Computed values

We ran r2SCAN on r2SCAN+rVV10 geometries on a surface C atom (bonded to 3 H, and to S of the adsorbate; 1.2 Å below the adsorbate-free surface's top heavy atom) beside reacted atomic S (turned into CH3S (with CH3 from the slab, on Si)) on α-cristobalite SiO<sub>2</sub>(101) surface with 2.4 OSi(CH3)3 and 2.4 OH groups per nm² (adsorbed at an areal density of 0.61/nm²) (remark: one of several forms of this termination; other products may be lower) and found that its ground-state QTAIM charge of C is -0.13 e and its Bader charge of C with the core hole (hole charge included) is -1.12 e.

We ran HSE06 on r2SCAN+rVV10 geometries on polar orthorhombic (Pca21) HfO<sub>2</sub> with Nd on 6.25% of the cation sites and compensating vacancies on 1.56% of the O sites (-2% biaxially strained (111) film, disorder represented by a single Hf<sub>30</sub>Nd<sub>2</sub>O<sub>63</sub> SQS, concerted polarization flip along the tetragonal pathway) (remark: 4f levels left out) and found that its theoretical band gap (at the transition state) is 5.20 eV.

When solid Co(C13H19N2)2 (C13H19N2 has SMILES CC(C)N=c1cccccc1[N-]C(C)C) (molecular crystal, space group P-1, 2 formula units per primitive cell) is calculated with rev-vdW-DF2 (remark: this method missed its lab check on differences between like compounds; this functional's sublimation energies depend on the pseudopotentials), the E<sub>sub</sub> (no ZPE or thermal corrections) is 161.3 kJ mol⁻¹, the estimated sublimation enthalpy ΔH<sub>sub</sub> at 298 K (static ΔE<sub>sub</sub> − 2RT) is 156.3 kJ mol⁻¹, the E<sub>coh</sub> (relative to isolated molecules at the in-crystal geometry) is 169.9 kJ mol⁻¹ and the negative of the monomer deformation energy in the crystal (−E<sub>def</sub>) is -8.6 kJ mol⁻¹.

When Si on C's site at the perfect 60° dislocation in C in Fd-3m (Burgers vector 1/2⟨110⟩, line along ⟨110⟩, glide plane (111), core structure: glide set, with a 5/7 ring and its core atoms paired along the line, one defect per 10.1 Å of line) is calculated with DFT-r2SCAN (remark: this method missed its lab check in Si), the binding energy to the dislocation in charge state 0 (positive = attractive) is 4.02 eV.

We ran rev-vdW-DF2 on an ordered monolayer of the phosphonic acid C12H27O3P (R-PO(OH)2 → RPO3* + H2, R = dodecyl) on clean Rh(111) (packing density 3.22 molecules/nm², 1 per supercell) (remark: this kind of calculation missed its lab check; such changes were mostly too negative) and found that its ΔWF upon coating is -0.83 eV.

When the reaction B(CH3)3(g) → B(CH3)2* + CH3* (dissociative adsorption; the two halves go to the two atoms of one dimer) at whichever two nearby dimer atoms give the lowest path (bare Si and bare Si) on clean 2×1-reconstructed Si(001) (2.36 nm² supercell) is calculated with r2SCAN+rVV10 (remark: not checked against measurements), the E(pre-reaction complex) − E(surface) − E(gas-phase reactant) is -0.60 eV and the ΔE from reactants at infinite separation to product is -2.17 eV.

We ran optB86b-vdW on r2SCAN geometries on Mo-site Ta in MoP in P-6m2 (remark: not checked against measurements) and found that its defect formation energy of dissolved Ta, chemical potentials fixed by bulk Ta and bulk Mo is -0.33 eV.

When Mo on Ti's site in tetragonal SrTiO3 in I4/mcm (net spin 0 μB at charge +2 and 1 μB at charge +1) is calculated with HISS (remark: depends on the cell's size; may include a distortion of the host itself; such values missed their lab check), the vertical optical emission energy, conduction band to defect, charge +2 before capture is 0.25 eV, the vertical optical ionization energy, electron to the conduction band, initial charge state +1 is 2.44 eV, the vertical luminescence energy for valence-band hole capture, initial defect charge +1 is 1.61 eV and the E<sub>opt</sub> (vertical), hole photoionization to the valence band from charge +2 is 3.81 eV.

We ran binary-encounter-Bethe (BEB) theory on Hartree-Fock orbitals with an ωB97M-V threshold on gaseous Y(OEt)3 (name: triethoxoyttrium) (remark: not checked against measurements) and found that its electron-impact TICS at 10 eV is 0.166 Å², its electron-impact TICS at 12 eV is 0.894 Å², its electron-impact TICS at 15 eV is 2.90 Å², its electron-impact TICS at 20 eV is 8.05 Å², its electron-impact TICS at 30 eV is 15.9 Å² and its electron-impact TICS at 50 eV is 23.0 Å².

We ran HSE06 ΔSCF on r2SCAN geometries on a complex of the W vacancy and W-site Nb in 2H-WS<sub>2</sub> (2H polytype, at the measured lattice, charge -1, atom: S with 1 W at 2.36 Å and 1 Nb at 2.40 Å, 2.4 Å from the defect) (remark: such values missed their lab check, which had only other elements) and found that its S 2p core-electron binding energy shift (ΔCEBE) relative to the pristine lattice is -1.92 eV.

We ran ωB97M-V//ωB97X-D3(BJ) on the abstraction reaction RhH(CO)<sub>4</sub> + F → Rh(CO)<sub>4</sub> + HF in the gas phase and found that its ratio of the Eckart tunneling-corrected to the uncorrected rate constant for the highest TS at 100 °C is 1, its ratio of the Eckart tunneling-corrected to the uncorrected rate constant for the highest TS at 200 °C is 1, its ratio of the Eckart tunneling-corrected to the uncorrected rate constant for the highest TS at 300 °C is 1 and its ratio of the Eckart tunneling-corrected to the uncorrected rate constant for the highest TS at 400 °C is 1.

When a Ga vacancy near the interface of pseudomorphic Al0.25Ga0.75N on GaN(0001) (1.0 Å into the Al0.25Ga0.75N from interface 2, the N face, (000-1), of GaN against Al0.25Ga0.75N, at a site bonded to 4 N, Fermi level at the VBM of GaN, against α-Ga) is calculated with DFT-HSE06 (remark: one site in one model; a hybrid's energy for a metal is a doubtful reference; not checked against measurements), the defect formation energy in charge state 0 is 7.87 eV, the defect formation energy in charge state -1 is 9.22 eV, the defect formation energy in charge state -2 is 10.97 eV and the defect formation energy in charge state -3 is 13.11 eV.

When an O atom (bonded to H and O, and to Hf of the surface; donating an H bond to F) of intact adsorbed H2O2 on fluorinated monoclinic HfO2(-111), with 18.3 F per nm² (coverage 0.76 per nm²) is calculated with r2SCAN on r2SCAN+rVV10 geometries (remark: the surface is metastable, as it has a lower form; a bond of the surface opens; less sure, as electrons probably drifted into a level that the hole pulls down), the Bader charge of O with the core hole (hole charge included) is -0.45 e and the ΔN<sub>Bader</sub> of the adsorbate (core-hole state minus ground state, overestimates charge transfer) is 0.22.

When Zr-site Mo in monoclinic ZrO<sub>2</sub> in P2<sub>1</sub>/c (charge 0, spin 1, about C1 symmetry, nucleus: Mo with 7 O at 2.02 to 2.21 Å, part of the defect and with the most spin) is calculated with DD-PBE0 on HSE06 geometries (remark: transition-metal guests' couplings missed their lab check; the orbital term is left out, and may be large), the A<sub>iso</sub>(⁹⁵Mo) is 90.6 MHz and the anisotropic ⁹⁵Mo hyperfine constant b (A∥ = a + 2b) is -9.31 MHz.

When an O atom (bonded to 1 Ga and 2 Zn; 2.41 Å from the defect) at interstitial H (charge -1; as H on metal; nearest metals Zn at 1.6 Å, Zn at 1.7 Å, Zn at 2.8 Å, Ga at 3.0 Å and Zn at 3.1 Å) in amorphous Ga-Zn oxide (Ga:Zn = 2:1) is calculated with LAK on r2SCAN geometries (remark: such values missed their lab check; a learned potential made the glass; usually not the lowest form at this charge), the NQCC C_Q for ¹⁷O is 5.64 MHz.

We ran rev-vdW-DF2 on an ordered monolayer of the phosphonic acid C6H2F5O3P (R-PO(OH)2 → RPO3H* + ½ H2, R = pentafluorophenyl) on bare (110) surface of NiAl (packing density 2.89 molecules/nm², 1 per supercell) (remark: this kind of calculation missed its lab check) and found that its adlayer thickness from the outermost atom of the uncoated surface to that of the adsorbates, disregarding hydrogen is 7.4 angstrom.

We ran r2SCAN on HSE06 geometries on Al-site Be in sapphire (Al<sub>2</sub>O<sub>3</sub>) (charge +2, spin 3/2, about C3 symmetry, nucleus: Al with 6 O at 1.83 to 2.00 Å, 2.0 Å from the atom with the most spin) (remark: the isotropic part lacks core polarization) and found that its ²⁷Al isotropic hyperfine coupling constant is -11.9 MHz and its b(²⁷Al) = (A<sub>∥</sub> − A<sub>iso</sub>)/2 is -0.04 MHz.

When the gas-phase oxidative addition Ru(CO)4 + GeH4 → RuH(GeH3)(CO)4 is calculated with ωB97M-V//ωB97X-D3(BJ) (remark: this method missed its lab check on transition metals' reaction enthalpies), the ΔH of reaction at 298 K is -162.3 kJ mol⁻¹, the ΔG of reaction at 100 °C and 1 bar is -106.2 kJ mol⁻¹, the ΔG of reaction at 200 °C and 1 bar is -90.8 kJ mol⁻¹, the ΔG of reaction at 300 °C and 1 bar is -75.5 kJ mol⁻¹ and the ΔG of reaction at 400 °C and 1 bar is -60.4 kJ mol⁻¹.

We ran r2SCAN with a full core hole on an O atom (neighbours Zn at 1.85 Å (which has 3 O), Zn at 1.93 Å (4 O), In at 2.07 Å (5 O); 3.37 Å from the defect) at an O vacancy (charge +2; the missing O was bonded to 1 Ga and 3 Zn; nearest metals Zn at 2.3 Å, Zn at 2.4 Å, Zn at 2.6 Å, Ga at 3.0 Å and Zn at 3.4 Å) in amorphous InGaZnO_x (In/Ga/Zn molar ratio 2/1/3) (broadening = 1 eV, energy calibrated to expt. ZnO peak) (remark: such values missed their lab check; a learned potential made the glass) and found that its O K-edge XANES onset energy at σ = 0.25 Mb is 531.71 eV, its O K-edge absorption centroid position in the 528–548 eV window is 538.31 eV, its oxygen K-edge absorption peak energy (1st of 4 peaks) is 532.9 eV, its hν at the 2nd of 4 O K-edge absorption maxima is 534.7 eV, its O K-edge absorption peak energy (3rd of 4 peaks) is 537.4 eV and its O K-edge XAS peak position (4th of 4 peaks) is 541.4 eV.

When Ni(CH<sub>2</sub>CHCH<sub>2</sub>)(CH<sub>2</sub>CCH<sub>2</sub>) on Ni-terminated δ-Ni<sub>2</sub>Si(100) (b < a < c setting) with 8.6 SiCl nm⁻² preadsorbed (surface cell area 1.05 nm²) is calculated with rev-vdW-DF2 (remark: this method missed its lab check on clean surfaces; the surface itself rearranges; the layer rearranges into a lower form than its reference; an adsorbed state may be short-lived), the E<sub>form</sub> (ref. Ni(s), CH<sub>4</sub>(g), H<sub>2</sub>(g)) is 8.32 eV.

We ran DFT-HSE06 on an interstitial W atom in cubic Sc<sub>2</sub>O<sub>3</sub> (remark: a lower state may be missing; a further charge may be stable; this method missed its lab check) and found that its most positive stable charge state is 6 e and its lower limit of the stable charge states is 0.00 e.

When a vacuum-separated Hf<sub>0.5</sub>Zr<sub>0.5</sub>O<sub>2</sub> (001) slab containing 6 cation planes and constructed from the antipolar orthorhombic structure (space group Pbca) (Miller indices for a 10.0 × 5.2 × 5.1 Å cell, alternate Hf and Zr planes, bare, 2 Y_Hf and 1 V_O per 53 Å² of cell area, dopants placed mid-slab) is calculated with r2SCAN on r2SCAN+rVV10 geometries (remark: not checked against measurements; includes a rearrangement of a face), the solution energy E<sub>sol</sub> with respect to C-type Y<sub>2</sub>O<sub>3</sub> and monoclinic HfO<sub>2</sub> is 0.286 eV per Y and the magnitude of the change in the vacuum-level step ΔE<sub>vac</sub> due to doping is 0.50 eV.

When Ge-substituted GaP (F-43m, P-site dopant fraction 6.25%, dopant concentration 1.5×10²¹ cm⁻³) (without spin-orbit coupling, periodic arrangement of neutral dopant atoms, undoped bulk r2SCAN cell dimensions) is calculated with HSE06 on r2SCAN geometries (remark: not checked against measurements; the mass is rough, as the band is strongly mixed), the folding-corrected band slope dE/dk at the Fermi surface relative to the undoped band's is 1.04.

When a Ga atom (bonded to 5 O; 3.88 Å from the defect) at interstitial H (charge -1; as H on metal; nearest metals Ga at 1.7 Å, Zn at 1.7 Å, Ga at 2.5 Å, In at 3.5 Å and In at 3.6 Å) in amorphous InGaZnO_x (In/Ga/Zn molar ratio 2/3/1) is calculated with DFT-r2SCAN (remark: such values missed their lab check; a learned potential made the glass; usually not the lowest form at this charge; includes a lasting rearrangement of the glass), the ⁷¹Ga quadrupole coupling constant (C_Q) is 23.9 MHz and the EFG asymmetry parameter η is 0.53.